Simulation summary

amorphous SiBCN containing 8 atomic percent hydrogen (modeled as Si28B24N54C8H10), reaction Si-C + CH3OH → Si-OCH3 + H-C of one molecule with one Si-C bond, lowest value found among bonds of this type by r2SCAN+rVV10 (remark: this method missed its lab check on reaction energies; the glass is a bond-switching model; this glass's gap and easiest reactions may be those of defects; the attacked bond doesn't fully break) => energy of reaction from the separated gas molecule and glass, negative when energetically favored -3.07 eV
the reaction Rh(acac)(CO)* → Rh(CO)* + acac* on Rh(100), acac: acetylacetonate by optB88-vdW//rev-vdW-DF2 (remark: this method puts whole depositions too far uphill) => reaction energy for separately adsorbed reactants and products 0.40 eV